Crystal, Symmetry, Theory, Remark, Alloy formation enthalpy from the Cm parent compounds PbCd2SeTe2 and PbHg2SeTe2 [meV atom⁻¹]
PbCdHgSeTe2, Cm, GGA-PBEsol, doubtful: the cell and its end members may not have kept one structure, 3.237